Computed values

DD-PBE0 run on ThTlInF6 (space group P-6), +3% biaxial strain in the (0001) plane finished: computed energy band gap = 4.5 eV
GW (G0W0 from PBE) run on MoSi (space group Pm-3m) finished: computed energy band gap = 0.0 eV
HSE06 hybrid DFT run on AgCo2Ru (space group P3m1) (remark: doubtful) finished: computed energy band gap = 0.0 eV
HSE12s run on CoNiSiZn (space group F-43m) finished: computed energy band gap = 0.0 eV